compound & symmetry & system & method & remark & result \\
\hline
iron nickel zinc nitride (Fe2NiZnN) & P4/mmm, tetragonal & neutral Ni vacancy defect, periodic cell with 30 atoms & r²SCAN & - & density of states within about 0.4 eV of the Fermi level 0.525 states/eV per atom; spin polarisation near the Fermi level -55.76 %; net spin moment of the cell 30.33 μB; largest spin moment on one atom 2.517 μB \\
NaCoF3 & Pnma & (100) surface, 5.6 Å film & HSE & not the ground state & mean distance to the nearest neighbour 2.018 Å; distance between the film's outermost nuclei 4.693 Å; shortest distance between two atoms 1.906 Å \\
tin germanide (Sn3Ge2) & C2, monoclinic & neutral Sn vacancy defect (site 6 of 6), Ge-rich limit, 30-atom supercell & mBEEF & doubtful: it includes the strain energy of another functional's geometry & formation energy 2.41 eV \\
iron cobalt gallium silicide (FeCoGaSi) & F-43m, cubic & (110) surface, t_film = 5.9 Å & HSE & doubtful: the cells may be in different spin or electronic states, so their differences needn't come from the stated change & work function 4.80 eV \\
potassium manganese hydride (K2MnH6) & Fm-3m, cubic & - & DFT-LDA & - & bulk modulus 20 GPa \\
orthorhombic LaScO3 & Pnma, orthorhombic & O-site S (4-fold site), 1 in every 24 substituted & r²SCAN & - & substitution energy 3.92 eV \\
strontium copper oxide (SrCu3O4) & P4/mmm, tetragonal & neutral Cu on the Sr site, 32-atom supercell, elemental reference states & GGA-PBEsol & doubtful & formation energy 6.04 eV \\
TaPd6Cu5 intermetallic & Cmmm, orthorhombic & - & GGA-PBEsol & - & lowest optical phonon at the zone centre (negative if imaginary) 96.38 cm⁻¹ \\
BaAl2Ga2O7 & P63/m & - & GGA-PBEsol & - & volume 12.2 Å³/atom \\
TiNi2Te3 & P21/m & neutral Ti-on-Ni antisite (8-fold site), 24-atom cell & r2SCAN+rVV10 & - & mean outward shift of the defect site's first shell of neighbours 0.081 Å; largest shift of a host atom 0.172 Å \\
sodium lithium telluride (NaLiTe) & Pnma, orthorhombic & (010) surface, t_film = 9.1 Å & HSE & - & mean distance to the nearest neighbour 2.821 Å; distance between the film's outermost nuclei 6.876 Å; shortest distance between two atoms 2.692 Å \\
barium platinum phosphide (BaPtP2) & P2/m, monoclinic & neutral Pt on the P site, periodic cell with 32 atoms & r²SCAN & - & mean outward shift of the defect site's first shell of neighbours 0.176 Å; largest shift of a host atom 0.220 Å \\